| compound | space group | case | method | WGP ER (λ = 230 nm) [dB] | wire-grid transmittance T at λ = 230 nm [%] |
|---|---|---|---|---|---|
| trigonal Ga$_4$OSe$_4$ | P$\bar{3}$m1, #164 | gap: HSE06, wavelength: 230, period: 100, width: 30, height: 150 | Meep, on r2SCAN with the gap of HSE06 | 40.5 | 31 |